BEEF-vdW predicts that trigonal Sr-Ca-Cu compound SrCa3Cu4 in No. 156 (-2% [1-100] uniaxial strain) has a computed bandgap of 0.00 eV.

OFR2 predicts that tetragonal Li2PbCrO4 (lithium lead chromium oxide) in No. 121 has a magnetic moment of 0.25 μB/atom.